First-principles data

| formula | symmetry | system | method | remark | result |
|---|---|---|---|---|---|
| TiBr3 | R-3 | sheet, 2 layers | LDA | - | near-Fermi-level density of states (DOS, window half-width ≈ 0.2 eV) 0.741 states/eV per atom; spin polarization near the Fermi level 97.63 %; maximum spin magnetic moment on a single atom 0.856 μB |
| Au2Ag | P-3m1 | (0001) surface, 14.1 Å film | r2SCAN | - | near-Fermi-level density of states (DOS, window half-width ≈ 0.2 eV) 0.260 states/eV per atom |
| CoMo | - | (101)-oriented film, ~8 Å slab cut parallel to {111} of the cubic parent structure, with Ir occupying the outermost Co sites | PBE | - | near-Fermi-level density of states (DOS, window half-width ≈ 0.2 eV) 1.031 states/eV per atom |
| ScMgGe2 | #38 | - | WC | - | near-Fermi-level density of states (DOS, window half-width ≈ 0.2 eV) 0.455 states/eV per atom; average vF 4.342 10⁵ m/s |
| FeCoPd | I4mm | - | PBE | - | near-Fermi-level density of states (DOS, window half-width ≈ 0.2 eV) 0.809 states/eV per atom; average vF 3.041 10⁵ m/s; spin polarization near the Fermi level -65.18 %; maximum spin magnetic moment on a single atom 2.848 μB |
| Ta2GaC | - | (10-10) film, about 8 Å thick (on the ordered crystal's own axes), with Mg for the outermost Ga | PBEsol | - | near-Fermi-level density of states (DOS, window half-width ≈ 0.2 eV) 0.585 states/eV per atom |
| scandium monosulphide (ScS) | - | (001)-oriented film, ~8 Å thick, outermost Sc replaced by Y | PBE | doubtful | near-Fermi-level density of states (DOS, window half-width ≈ 0.2 eV) 0.298 states/eV per atom |
| LaNi2Ge2 | I4/mmm | - | r2SCAN | - | near-Fermi-level density of states (DOS, window half-width ≈ 0.2 eV) 0.724 states/eV per atom |
| ruthenium monophosphide (RuP) | - | (100)-oriented film, film thickness ~8 Å | PBE | - | near-Fermi-level density of states (DOS, window half-width ≈ 0.2 eV) 0.792 states/eV per atom |
| MnP-type PtGe | Pnma | - | PBEsol | - | near-Fermi-level density of states (DOS, window half-width ≈ 0.2 eV) 0.247 states/eV per atom |
| 4H-NbSe2 | P-6m2 | sheet, 2 layers | PBE+D3(BJ) | - | near-Fermi-level density of states (DOS, window half-width ≈ 0.2 eV) 0.859 states/eV per atom |
| ZnMnTe2 | - | (10-10)-oriented film, ~11 Å thick, outermost Te replaced by Se | PBE | - | near-Fermi-level density of states (DOS, window half-width ≈ 0.2 eV) 0.313 states/eV per atom; spin polarization near the Fermi level 6.99 %; maximum spin magnetic moment on a single atom 4.207 μB |
| WGeSi (1 0 0) surface | #12 | 16.0 Å thick film | r2SCAN | - | near-Fermi-level density of states (DOS, window half-width ≈ 0.2 eV) 0.372 states/eV per atom |
| Sn2Ni3Ag2 (0 0 1) surface | #12 | 10.2 Å thick film | r2SCAN | - | near-Fermi-level density of states (DOS, window half-width ≈ 0.2 eV) 0.630 states/eV per atom |
| Ga2CO | P3m1 | (11-20) surface, 10.0 Å film | BLYP | doubtful | near-Fermi-level density of states (DOS, window half-width ≈ 0.2 eV) 0.092 states/eV per atom |
| MnCo | Pm-3m | (110) surface, 4.0 Å film | r2SCAN | - | near-Fermi-level density of states (DOS, window half-width ≈ 0.2 eV) 0.985 states/eV per atom; spin polarization near the Fermi level -49.48 %; maximum spin magnetic moment on a single atom 3.585 μB |